First-principles data

scandium aluminum indium nitride (Sc$_3$AlInN$_5$) [Cm, no. 8]
functional: TPSS
remark: doubtful: it includes the strain energy of another functional's geometry
mixing enthalpy with respect to C2/m Sc$_3$In$_2$N$_5$ and C2/m Sc$_3$Al$_2$N$_5$: 21.16 meV/atom